rev-vdW-DF2 gives Pd5 Se1 Sn1 Te1 (Cmmm, #65) a density of states within about 0.4 eV of the Fermi energy of 0.440 states/eV per atom and a ΔE_mix vs. I4/mmm Pd5SnTe2 and I4/mmm Pd5SnSe2 of 0.377 meV per atom. DFT (PBEsol) predicts that Fe1 Ga1 Zr4 (P4/mcc, #124) has a density of states within about 0.4 eV of the Fermi energy of 1.265 states/eV per atom.